Calculated properties

[PBEsol] tetragonal Sr2Zn (I4/mcm): elastic modulus C33 = 35.37 GPa, elastic modulus C44 = 6.34 GPa, direction-averaged Drude plasma frequency = 2.943 eV, ab-plane unscreened plasma frequency = 2.893 eV, intraband plasma frequency ωp (E ∥ c) = 3.041 eV, ρ × λ (directional average) = 24.47 10⁻¹⁶ Ω m²
[PBEsol] trigonal NaGeO6I (P312), biaxially strained by -1% in the (0001) plane: cell volume per atom = 13 A^3/atom